Compound  System  Theory  Remark  Result
wet-etch reaction in which liquid water breaks the Ge-Ge bond of germanium modeled as a GeH₂(GeH₃)-GeH₃ cluster  3 additional explicit water molecules, pure water, direct pathway without an adduct  PBE0-D3(BJ)/SMD//B3LYP-D4  this method missed its lab check; the change with temperature is unreliable; rough, as its top isn't a saddle; ωB97M-V's barriers for Ge and SiGe are far above those from measured etch rates  log10 of the Eyring rate per bond in s⁻¹ (80 °C, in pure water) -13.8; log10 of the Eyring rate per bond in s⁻¹ (160 °C, in pure water) -10.2
NH₃ attack on the germanium model cluster GeH₂(GeH₃)-GeH₃ with Ge–Ge bond rupture in aqueous solution  3 additional explicit water molecules, 1 M etchant, direct pathway without adduct formation  ωB97M-V/C-PCM//B3LYP-D4  this method missed its lab check; the change with temperature is unreliable; ωB97M-V's barriers for Ge and SiGe are far above those from measured etch rates  log10 of the Eyring rate per bond in s⁻¹ (80 °C, 1 mol/L of etchant) -12.8